Simulation summary

At the DD-RSH-CAM level, a Ru interstitial in zinc-blende ZnSe shows a minimum Ru–Zn interatomic distance in charge state +2 of 2.70 Å, a minimum Ru–Zn interatomic distance in charge state +1 of 2.63 Å and a minimum Ru–Zn interatomic distance in charge state 0 of 2.56 Å.
At the RPBE level, the coincidence interface of Ru(0001) with Al-terminated α-Al2O3(0001) (matched at 3:1 surface cells, rotated by 30°, Al2O3 strained by -1.6% and -1.6%) (remark: the same calculation in r2SCAN missed its lab check; an idealized interface) shows a W_adh of 0.85 J/m².
At the HSE06 + Boltzmann transport with a constant relaxation time level, RuLuB2 (Pnma, no. 62) (geometry optimized at the r²SCAN level, axis convention b < a < c) (remark: the same calculation in r2SCAN missed its lab check on Hall coefficients for a constant mean free path) shows an ordinary R_H (B ∥ a, B → 0, 295 K) of 2.02 ×10⁻¹⁰ m³/C, an ordinary R_H at 295 K (H ∥ b, low-field limit, negative if electron-like) of 5.21 ×10⁻¹⁰ m³/C, a low-field ordinary Hall coefficient R_H at 295 K for B ∥ c of 5.22 ×10⁻¹⁰ m³/C and an ordinary Hall effect (OHE) coefficient averaged over orientations at 295 K (weak field, negative for electrons) of 4.15 ×10⁻¹⁰ m³/C.
At the r²SCAN-D4//ωB97X-D3(BJ) level, the gas-phase reaction CH3CH2SH + cyclo[CH2SiH2CH2SiH2] → CH3CH2SSiH2CH2SiH2CH3 (second reactant: a molecular model of a carbosilane ring of two Si; surface modeled: a low-k organosilicate) (remark: not checked against measurements) shows an enthalpy of reaction at 298 K of -139.2 kJ/mol.
At the ωB97M-V//ωB97X-D3(BJ) level, the gas-phase dissociative electron attachment e⁻ + MoOCl(OH) → MoOCl + OH⁻ (remark: not checked against measurements) shows a thermodynamic threshold energy at 0 K of 2.86 eV.
According to CCSD(T)//ωB97X-D3(BJ), the gas-phase dissociative electron attachment e⁻ + HfMe3 → HfMe2 + CH3⁻ (remark: not checked against measurements; the spin-orbit correction may lower a closed shell slightly too much) has a thermodynamic threshold energy at 0 K of 2.87 eV.
At the PBEsol + Landauer transport level, the hcp Ti(0001) / C11b MoSi2(110) junction (listed from the bottom up, matched at 7:3 surface cells, strained by up to 0.5%, each crystal's close-packed rows turned from the last one's by 19°) (remark: the same calculation in r2SCAN missed its lab check on sharp joins of pure metals; an idealized interface; may not be converged; sensitive to the cell, as the crystal has few channels) shows a specific resistance of 9.56 fΩ m², a mean electron reflectance for upward incidence from the lower Ti of 90.1 %, a R̄ (incident from the upper MoSi2) of 42.0 % and a ballistic Landauer conductance per unit area of 0.06912 ×10¹⁵ S/m².
At the r2SCAN level, non-defect Hf-O bond near the interface of a-SiO2 covered by a-HfO2 (2.1 Å into the amorphous HfO2 from interface 1, total charge 0, reaction: among the atoms of Hf-O + NH3, a step that breaks Hf-O, Hf-O, Hf-O, Hf-O, Hf-O, Hf-O, Hf-O and N-H and forms Hf-O, Hf-N, Hf-O and O-H) (remark: one path at one site in one model; a more direct path may be much lower; an end point may not be fully relaxed; more than one step, with one saddle converged; not checked against measurements) shows a TS energy referenced to the separated reactants, neutral site and gas-phase NH3 of 2.19 eV.
At the ωB97M-V//r²SCAN+rVV10 level, the reaction Mo(CO)6 → Mo(CO)5* + CO at a full inhibitor layer of methanethiol (bound by MeSH + OH* → CH3S* + H2O; 4.5 per nm²), less one molecule per cell, on amorphous Al2O3 with 7.2 OH per nm² (1.11 nm² cell) (remark: not checked against measurements; from a constrained structure, not a true saddle; one patch of a glass that a learned potential made; the slab has a lower form) shows an apparent barrier (transition state vs. separated reactants) of 1.58 eV and an activation barrier from the adsorbed state of 2.36 eV.
According to ωB97X-D3(BJ), gaseous Al(nBu)Cl2⁺ (doublet, cation of: butyldichloroaluminium) has a distance from the aluminum centre to a ligand carbon atom of 2.210 Å, a distance from the aluminum centre to a ligand chlorine atom of 2.046 Å, a minimum bond angle θ(C–Al–Cl) of 107 deg, a largest angle subtended at Al by C and Cl of 108 deg and an angle subtended at Al by two Cl atoms of 131 deg.
At the transition-state theory on r²SCAN+rVV10 level, the reaction O-H* + CoCp2 → O-Co(C5H5)* + CpH (CoCp2 = bis(cyclopentadienyl)cobalt) at a full inhibitor layer of bis(dimethylamino)dimethylsilane (bound by SiMe2(NMe2)2 + H* → SiC4H12N* + C2H7N; 0.7 per nm²) on methylated amorphous SiO2 (a model of SiOCH), with 2.8 Si-CH3 and 1.4 OH per nm² (1.45 nm² cell, gas at 10 Pa) (remark: not checked against measurements; from a constrained structure, not a true saddle; one patch of a glass that a learned potential made; the slab may have a lower form; with estimated vibrations) shows a log10 of the site-normalised net rate (s⁻¹) at 150 °C, parallel reactions not considered of -14.5, a log10 of the site-normalised net rate (s⁻¹) at 250 °C, parallel reactions not considered of -11.8 and a log10 of the site-normalised net rate (s⁻¹) at 350 °C, parallel reactions not considered of -9.9.
At the PBE0-D3(BJ)/SMD//B3LYP-D4 level, the cleavage of the Si–H bond in SiH(SiH3)2-H (Si cluster model) by aqueous HF2⁻ (2 extra explicit H2O, [etchant] = 1 M, associative pathway) (remark: this method missed its lab check) shows a ΔG‡(25 °C, largest rise from reactants or any earlier minimum) of 78.4 kJ/mol and a log10(k_Eyring/s⁻¹) per bond at 25 °C with 1 mol/L etchant of -0.9.
At the PBEsol + Boltzmann transport with a constant relaxation time level, Au2Ca (Imma, no. 74) (r2SCAN-optimized geometry with lattice parameters a < b < c) (remark: the same calculation in r2SCAN missed its lab check on Hall coefficients for a constant mean free path) shows an ordinary R_H (B ∥ a, B → 0, 295 K) of -4.22 ×10⁻¹⁰ m³/C, an ordinary R_H at 295 K (H ∥ b, low-field limit, negative if electron-like) of -1.61 ×10⁻¹⁰ m³/C, a low-field ordinary Hall coefficient R_H at 295 K for B ∥ c of -2.27 ×10⁻¹⁰ m³/C and an ordinary Hall effect (OHE) coefficient averaged over orientations at 295 K (weak field, negative for electrons) of -2.70 ×10⁻¹⁰ m³/C.
According to B2GP-PLYP-D3(BJ)//ωB97X-D3(BJ), the gas-phase dissociative electron attachment e⁻ + SiHFBr → SiHBr + F⁻ (remark: not checked against measurements) has a thermodynamic threshold energy at 0 K of 1.76 eV.
At the r²SCAN+rVV10 level, initially bare Al(110), after adsorbing 1.1 I per nm² (0.90 nm² cell) (remark: from a provisional projection) shows an average ICOHP of the I-Al bonds for added I coordinated to 2 Al of -3.08 eV and an ICOBI bond index of the I–Al bonds, averaged over added I with Al coordination number 2 of 0.53.
At the r²SCAN on r²SCAN+rVV10 geometries level, a surface O atom (bonded to Hf, and to Hf of the adsorbate; 0.3 Å above the adsorbate-free surface's top heavy atom) beside the adsorbed product of the step O-H* + O-Hf(C5H5)(NMe2)2* → (O)2Hf(C5H5)(NMe2)* + HNMe2 (earlier: HfCp(NMe2)3 binds at O-H and loses NMe2 as HNMe2) on hydroxylated monoclinic HfO2(-111) surface (2.3 terminal OH/nm², 2.3 bridging OH/nm²) (surface concentration Γ = 0.76 nm⁻²) (remark: the product may have lower forms) shows a ground-state Bader charge of O of -1.21 e and a Bader charge of O with the core hole (hole charge included) of -0.73 e.
At the LAK on r²SCAN geometries level, an O atom (bonded to 4 In at 2.19 to 2.25 Å) in amorphous oxide of In and Zn in the atomic ratio 5:1 (quenched structure 2, no defects) (remark: such values missed their lab check; a learned potential made the glass; the sign means little, as η is near 1) shows a C_Q (e²qQ/h) of ¹⁷O of 1.32 MHz.
According to r2SCAN, a Ga atom (neighbours O at 1.83, 1.86, 1.88 and 1.93 Å; nearest metal Zn at 2.79 Å; 3.61 Å from the defect) at interstitial H (charge 0; as H on metal; nearest metals Zn at 1.7 Å, Ga at 2.8 Å, Ga at 2.8 Å, Zn at 3.0 Å and Zn at 3.1 Å) in amorphous InGaZnO_x (In/Ga/Zn molar ratio 1/3/2) (remark: a learned potential made the glass; the structure isn't a minimum in HSE06; this form is never the stable one in HSE06) has a local s spin magnetization inside the PAW sphere of -0.002 electrons, a p-electron spin moment of the atom within its PAW sphere of -0.001 electrons and an atomic d spin population ρ_d within the PAW radius of 0.001 electrons.
At the HSE06 level, Zr-site Na in orthorhombic perovskite ZrPbO3 (Pbam, no. 55) (remark: this charge state isn't settled) shows a minimum Na–O interatomic distance in charge state -1 of 2.27 Å, an off-centre displacement of the Na atom at charge -1 of 0.19 Å, a minimum Na–O interatomic distance in charge state -3 of 2.22 Å and an off-centre displacement of the Na atom at charge -3 of 0.12 Å.
According to LC-ωPBE-D3(BJ)/SMD//B3LYP-D4 with no outer waters and a literature proton hydration energy, the aqueous acid–base equilibrium [MoO2(H2PO4)2(H2O)2] ⇌ H⁺ + [MoO2(H2PO4)2(OH)(H2O)]⁻ (ligand, in any protonation state: phosphate) (remark: the same calculation in ωB97M-V/SMD missed its lab check; the method's mean absolute error on like measurements is 4.1 log units) has a −log₁₀ K_a (T = 25 °C) of -3.6.
According to HSE06-D3(BJ)//r²SCAN+rVV10 with a ωB97M-V cluster correction, the etch step H(g) → H (on the site's own Si), with the surface's Si-Si (the named bond) parted, which frees SiH2(OH)2 (the first reaction of H• near the Si-Si back bond of (*Si)SiH(OH)2) on Si(111), with one H on each top Si atom (1.15 nm² cell) (remark: r2SCAN+rVV10 missed its lab check on barriers; another bond may react more easily; its electronic state is in doubt; semilocal DFT tends to lower or remove radicals' barriers) has an activation barrier in the reverse direction of 1.59 eV.
At the r2SCAN level, an O atom (bonded to 2 In, 1 Ga and 1 Zn; 3.87 Å from the defect) at interstitial H (charge -1; as a hydroxyl; nearest metals Zn at 2.3 Å, Zn at 2.4 Å, Ga at 2.5 Å, Ga at 2.6 Å and In at 2.6 Å) in amorphous InGaZnO_x (In/Ga/Zn molar ratio 3/1/1) (remark: such values missed their lab check; a learned potential made the glass; it may ionize in a larger cell; metals trap two of the electrons, and in HSE06 such forms are almost never as stable as charge +1) shows a C_Q (e²qQ/h) of ¹⁷O of 1.88 MHz and an asymmetry parameter η of the electric field gradient tensor of 0.68.
At the scalar-relativistic r²SCAN level, an isolated system of one neutral gallium atom and one neutral mercury atom (most stable electronic state found within the spin-unrestricted approach) shows a number of unpaired electrons (n_α − n_β) at r = 0.8 Å of 1, a number of unpaired electrons (n_α − n_β) at r = 0.9 Å of 1, a number of unpaired electrons (n_α − n_β) at r = 1 Å of 3, a number of unpaired electrons (n_α − n_β) at r = 1.1 Å of 3, a number of unpaired electrons (n_α − n_β) at r = 1.2 Å of 3 and a number of unpaired electrons (n_α − n_β) at r = 1.3 Å of 1.
According to CCSD(T)//ωB97X-D3(BJ), ion-pair production in the gas phase (e + ZrF3(NH2) → ZrF3⁺ + NH2⁻ + e) (remark: not checked against measurements) has a thermodynamic threshold energy at 0 K of 11.59 eV.
According to DD-r²SCAN, Ga-site Hg in ZnGaInO4 (P2/m, no. 10) (no cation disorder, lowest-energy defect geometry at each charge) (remark: the supercell may bias an open shell's anisotropy; not checked against measurements) has a P_min (q = 0), lowest principal value of the elastic dipole tensor P_ij (P > 0 for expansion) of 11.3 eV, an intermediate eigenvalue of the elastic dipole tensor in charge state 0 (positive for lattice expansion) of 14.0 eV and a largest eigenvalue of the defect force-dipole tensor at charge 0 (positive when the defect expands the lattice) of 15.2 eV.
At the rev-vdW-DF2 level, NH3 on the (110) surface of molybdenum precovered with 12.5 NH species per nm² (simulation cell of 1.12 nm² in the surface plane) (remark: this method missed its lab check on clean surfaces) shows an adsorption energy, with more negative values meaning stronger binding of -0.56 eV and a ΔΔE_ads vs. clean surface (positive = weaker binding) of 0.56 eV.
At the LAK on r²SCAN geometries level, an O atom (bonded to 4 Zn; 3.06 Å from the defect) at interstitial H (charge -1; as a hydroxyl; nearest metals Zn at 2.2 Å, Ga at 2.3 Å, Zn at 2.5 Å, Zn at 2.6 Å and Zn at 2.7 Å) in amorphous oxide of Ga and Zn in the atomic ratio 1:5 (remark: such values missed their lab check; a learned potential made the glass; metals trap two of the electrons, and in HSE06 such forms are almost never as stable as charge +1; includes a lasting rearrangement of the glass; the sign means little, as η is near 1) shows a C_Q (e²qQ/h) of ¹⁷O of 1.54 MHz.
According to LAK + Landauer transport, F impurity at the hcp Ru (10-12)[1-210] symmetric tilt GB (taking the place of ruthenium atoms, 2.92 solute atoms per square nanometre) (remark: the same calculation in r2SCAN missed its lab check on pure metals' clean boundaries) has a Δγ_GB (specific resistance change from the clean GB) of 0.143 fΩ m², a specific resistance of 0.692 fΩ m², a mean electron reflection probability of 54.7 % and a ballistic Landauer conductance per unit area of 0.7902 ×10¹⁵ S/m².
At the transition-state theory on r²SCAN+rVV10 level, the reaction MoCl5 → MoCl4* + Cl* at a full inhibitor layer of benzenethiol (bound by PhSH → C6H5* + S* + ½ H2; 2.0 per nm²), less one molecule per cell, on W (110), bare (lateral cell area 1.48 nm², under 10 Pa of gas) (remark: not checked against measurements; from a constrained structure, not a true saddle; with estimated vibrations) shows a log10 of the back-reaction rate constant in s⁻¹ at 400 °C of 7.9 and a log10 of the reactive sticking coefficient at 400 °C of 0.0.
According to optB88-vdW//rev-vdW-DF2, Rh(211) with adsorbed cyclo-CH(O)CHCHCHCHCH (remark: the same calculation in rev-vdW-DF2 missed its lab check) has a ΔE_form with H2O, CH4 and H2 gases as the energy reference of 5.05 eV.
At the LDA level, a rutile TiO2/GeO2 (110) superlattice (2 and 2 cation planes in turn, stress-free, space group Pmma, the ideal rutile cell's axes a ≤ b) (remark: the same calculation in r2SCAN+rVV10 missed its lab check; the soft mode is very sensitive to the pseudopotentials; undoped rutile TiO2 comes out much too soft) shows an ω_soft (E ∥ a) of 192 cm-1, a soft-mode frequency (E ∥ b) of 192 cm-1, a polar soft-mode frequency ω_SM along c of 75 cm-1, a fraction of the a-axis ionic permittivity due to the soft mode of 0.14, a proportion of the ionic dielectric response along b arising from the soft phonon of 0.14 and a soft-mode fraction of the ionic dielectric constant along c of 0.66.
At the transition-state theory on HSE06-D3(BJ)//r²SCAN+rVV10 level, the reaction O-H* + MoCl5 → O-MoCl4* + HCl on OH-terminated a-WO3 (4.1 OH/nm²) as a model for tungsten native oxide (lateral cell area 1.46 nm², under 10 Pa of gas) (remark: not checked against measurements; one patch of a glass that a learned potential made) shows an E_A (Arrhenius) for volatile product desorption at 250 °C of 0.33 eV and a log10 of the desorption rate constant of the gaseous product in s⁻¹ at 250 °C of 11.7.